Computed values

Ir at an Ta site in a-Ru50Ta50, mean over sites
functional: r²SCAN
remark: this method missed its lab check; a learned potential made the glass; only 1 site gave a value; sites were chosen for an easy hop of the host's atom
ΔEa vs Ta self-diffusion, vacancy hop (barrier difference − binding): 0.35 eV

bare Ru(0001) versus amorphous HfO2 with 6.7 OH per nm², initial uptake of HfCl4 after the inhibitor diethyl disulfide (100 Pa; a full layer wherever it stays), precursor at 10 Pa
functional: transition-state theory on r2SCAN+rVV10 (no better than guessing on published processes)
remark: this method missed its lab check on sticking probabilities; first steps on ideal surfaces, not a film's selectivity; one patch of a glass that a learned potential made; this approach missed its lab check on selectivity; uptake on HfO2 may be too high; uptake on Ru(0001) is rough
log10 of the uptake selectivity for Ru(0001) over HfO2 (ratio of rates) at 150 °C: -7.2

amorphous indium gallium zinc oxide with an atomic ratio of In:Ga:Zn = 1:2:1, Ga atom (bonded to 5 O; 3.98 Å from the defect) at an O vacancy (charge +2; the missing O was bonded to 3 Ga; nearest metals Ga at 2.0 Å, Ga at 2.1 Å, Ga at 2.2 Å, Zn at 2.7 Å and Zn at 3.1 Å)
functional: r²SCAN
remark: not checked against measurements; a learned potential made the glass; without the cell's charged background, about 0.2 eV higher per unit of positive charge; with the core hole its sign may differ
initial-state chemical shift of the Ga 1s binding energy from its mean in the defect-free film: 0.05 eV
initial-state Ga 1s core-level binding energy shift relative to the same atom in the defect-free structure: -0.01 eV

P2 adspecies on the Si termination of NbSi2(10-12)
functional: rev-vdW-DF2
remark: this method missed its lab check; the surface itself rearranges
formation energy (reference species: PH3(g), H2(g)): -2.75 eV

a-InGaZnO4 (low density, 4.75 g/cc), 11 O atoms (those within 4 Å of the defect) at an O vacancy holding one H (charge -1; as H on metal; the missing O was bonded to 1 In, 1 Ga and 1 Zn; nearest metals In at 1.7 Å, Zn at 1.8 Å, Ga at 2.3 Å, In at 3.7 Å and In at 4.2 Å)
functional: r²SCAN
remark: not checked against measurements; a learned potential made the glass; metals trap two of the electrons, and in HSE06 such forms are almost never as stable as charge +1; without the cell's charged background, about 0.2 eV higher per unit of positive charge
site-averaged initial-state O 1s CLBE shift relative to the same sites without the defect: -0.06 eV

asymmetric Σ3 (22-1)/(001) [1-10] tilt boundary in diamond-cubic silicon
functional: r²SCAN
remark: not checked against measurements
ideal fracture energy referenced to plain, relaxed crystal surfaces: 3.37 J/m^2
work of separation of the perfect crystal along the grain boundary planes: 4.02 J/m^2

the gas-phase dissociative electron attachment e⁻ + AlH(OSiH3) → AlH⁻ + SiH3O
functional: PBE0-D3(BJ)//ωB97X-D3(BJ)
remark: not checked against measurements
thermochemical onset at 0 K: 3.95 eV

adsorbed tungsten cluster of 4 atoms on clean α-MoO3(010), unreacted with the surface
functional: r2SCAN+rVV10
remark: this method missed its lab check; an atom lies within the surface; a larger cell may hold a lower, longer shape; rests on an intact structure that is metastable against reacting with the surface; the flat form isn't level
energy of the heaped or upright form less the flat-lying form: -0.60 eV

4H-SiC [P63mc], Fe substituting for C (Fe_C), 4H polytype, quasi-cubic (k) C site, charge +2, 2 unpaired electrons, Fe relaxed off the site, no free-carrier scattering, 1e20 defects/cm³
functional: HSE06 (partly with r2SCAN force constants) + T-matrix and Boltzmann transport
remark: the same calculation in r2SCAN missed its lab check on dopants that give free carriers; leaves out scattering by the defect's spin or reorientation; from a small supercell, whose images affect the defect strongly
average phonon-defect scattering rate at 2 THz due to the mass difference only: 0.19 ns⁻¹
average phonon-defect scattering rate at 3 THz due to the mass difference only: 1.1 ns⁻¹
average phonon-defect scattering rate at 4 THz due to the mass difference only: 4.7 ns⁻¹
average phonon-defect scattering rate at 6 THz due to the mass difference only: 61 ns⁻¹
average phonon-defect scattering rate at 8 THz due to the mass difference only: 120 ns⁻¹
average phonon-defect scattering rate at 12 THz due to the mass difference only: 49 ns⁻¹

dissociation of adsorbed CH2C(OH)CHCO into adsorbed CH2C(O)CHCO and H on Ni(111)
functional: harmonic transition-state theory on rev-vdW-DF2
remark: this method missed its lab check on barriers
log10 of the rate constant of the forward reaction in s⁻¹ at 200 °C: 7.0
log10 of the rate constant of the forward reaction in s⁻¹ at 300 °C: 8.0
log10 of the rate constant of the forward reaction in s⁻¹ at 400 °C: 8.7
log10 of the reverse rate coefficient in s⁻¹ per surface site at 300 °C, for unit coverages of the reacting species: 4.8
log10 of the reaction probability per gas-surface collision at 300 °C: 0.0

pair of neutral Mn and Zr atoms in vacuum, lowest electronic state found
functional: scalar-relativistic r2SCAN
ε_HOMO(R = 2 Å): -3.41 eV

SiBr2I2_ad → SiBrI2_ad + Br_ad on TiSi2(021) (C49 phase, Si termination, axes b > c > a)
functional: optB88-vdW//rev-vdW-DF2
remark: the same calculation in rev-vdW-DF2 missed its lab check; the path may rise further; only an estimate, as no saddle converged; the top lies below the separated reactants or products
activation energy (Ea) relative to the adsorbed reactant state: -0.04 eV
TS energy vs. gas-phase reactant: -0.73 eV

hydrogenated amorphous silicon carbide (SiC:H) with 42% H (modelled as Si40C44H60), one HCl molecule, at one cell's bottleneck, in a ring of 9 Si and 9 C atoms, centred 1.59 Å from the nearest atom of the undisturbed glass, closest contact H to H 1.17 Å
functional: r2SCAN on r2SCAN+rVV10 geometries
remark: not checked against measurements; the glass is a bond-switching model; for the intact gas, which may also react with the glass; a lower path may be missing
permeation activation energy EP (maximum along the most favorable pathway through the glass, measured from the free gas): 2.95 eV
energy barrier for diffusion along the easiest path through the glass (highest point minus lowest-energy site): 2.82 eV

amorphous In-Ga-Zn oxide (In:Ga:Zn = 10:1:1), O atom (bonded to 4 In; 2.99 Å from the defect) (the lower in coupling of 2 such) at interstitial H (charge -1; as H on metal; nearest metals In at 1.8 Å, In at 2.1 Å, Ga at 2.9 Å, In at 3.6 Å and In at 3.7 Å)
functional: LAK on r2SCAN geometries
remark: such values missed their lab check; a learned potential made the glass; usually not the lowest form at this charge
C_Q (e²qQ/h) of ¹⁷O: -1.16 MHz

interstitial H near the interface of pseudomorphic Ge on Si(001), 2.7 Å into the Si from interface 1, bonded to 1 Ge + 1 Si at charge +1, bonded to 1 Si at charge -1
functional: HSE
remark: one site in one model; one charge is only metastable; this method missed its lab check
thermodynamic transition level ε(0/-1) relative to the Ge valence band maximum: -0.53 eV
CTL (0/-1) depth below the Ge CBM: 0.97 eV
thermodynamic transition level ε(0/-1) relative to the Si valence band maximum: 0.43 eV
CTL (0/-1) depth below the Si CBM: 0.69 eV

bare Pnma-NiSi(010) (shortest cell edge along b), Si atom (bonded to 3 C and Cl) of intact adsorbed SiMe3Cl, coverage 0.89 per nm²
functional: r2SCAN on r2SCAN+rVV10 geometries
remark: the thin slab distorts; the surface is metastable, as it has a lower form; at best metastable, as a reacted form is lower; the hole is probably overscreened in this small cell
Q_Bader of Si (final state, incl. core-hole charge): 1.77 e
extra electrons in the adsorbate's Bader volumes with the core hole relative to the ground state (overestimate of charge transfer): 0.45